Calculations on the monoclinic Zr₃Cu₄Al₂(110) surface in C2/m (7.6 Å film) with DFT (PBEsol) yield an average DOS within approximately ±0.2 eV of the Fermi level of 0.943 states/eV per atom. With BEEF-vdW, we obtain for monoclinic CuZnHgBSe₄ in C2 (remark: doubtful: it includes the strain energy of another functional's geometry) a ΔE_mix vs. I-4 CuHg₂BSe₄ and I-4 CuZn₂BSe₄ of -10.36 meV per atom.